Simulation summary

formula & space group & case & method & remark & result \\
\hline
monoclinic MoNb$_{6}$(100) surface & C2/m & 10.2 Å thick layer & HSE06 & - & N(E) within ~0.2 eV of E$_{F}$ 0.999 states/eV per atom \\
SrPt4Sb6 & C2/c & - & r2SCAN & - & heat of formation -0.70 eV/atom \\
Au5Sn4 & I4/m & (001) surface, 8.1 Å film & r2SCAN & - & E$_{vac}$ − E$_{F}$ 4.47 eV \\
4H-CdBr$_{2}$ & - & 2D sheet, 1-layer-thick film & vdW-DF-cx & - & VBM depth below vacuum 7.31 eV \\
Rh2O3(II)-type Al$_{2}$O$_{3}$ & - & Au substituting for Al ($\mathrm{Au_{Al}}$), substitution level 1/16 & r2SCAN & - & total magnetization of the cell 2 μB; maximum local spin moment 0.886 μB \\
Ruddlesden-Popper Fe$_{2}$Sr$_{3}$O$_{6}$(101) surface & - & 3.7 Å thick layer & AM05 & not the ground state & maximum local spin moment 3.846 μB \\
triclinic Sn$_{4}$Au$_{2}$Cu & P$\bar{1}$ & - & r2SCAN & - & N(E) within ~0.4 eV of E$_{F}$ 0.350 states/eV per atom \\
monoclinic PbSnNb & Cc & - & PBEsol & - & polycrystalline longitudinal elastic wave velocity v$_{l}$ 4.028 km/s; shear sound speed (polycrystalline) 2.178 km/s; θ$_{D}$ from elastic constants 255.3 K \\
tetragonal BiCuCaBaO$_{5}$ & P4mm & K substituting for Ca ($\mathrm{K_{Ca}}$), substitution level 1/4 & r2SCAN & - & N(E) within ~0.4 eV of E$_{F}$ 0.149 states/eV per atom; spin polarization P close to the Fermi level -16.71 %; maximum local spin moment 0.152 μB \\
tetragonal Pd$_{4}$Mo$_{4}$V$_{3}$Ti & I4mm & - & r2SCAN & - & computed band gap E$_{g}$ 0.00 eV \\
Ir3Ni & P4/mmm & (110) surface, 5.7 Å film & r2SCAN+rVV10 & - & N(E) within ~0.2 eV of E$_{F}$ 1.261 states/eV per atom \\
wurtsalt ZrZnN$_{2}$(11$\bar{2}$0) surface & - & 4.9 Å thick layer & HISS & - & computed smallest direct gap 3.348 eV \\
Y2Ti2O5S2 & I4/mmm & (101) surface, 3.7 Å film & r2SCAN+rVV10 & - & γ$_{surf}$ 0.92 J/m2 \\
RbNaS & P4/nmm & (100) surface, 7.0 Å film & HSE06 & - & VBM depth below vacuum 4.19 eV \\
orthorhombic Nb$_{3}$N & Pnma & - & r2SCAN+SOC & - & cell volume per atom 15.1 Å³/atom \\
monoclinic In$_{4}$NbHf$_{7}$ & Cm & - & r2SCAN & - & mass density 11.68 g/cm^3; mean nearest-neighbour (NN) spacing 3.011 Å; lattice parameter a 8.152 Å; b-axis length 8.921 Å; c-axis length 7.335 Å; lattice angle β of the conventional cell 106.1 deg \\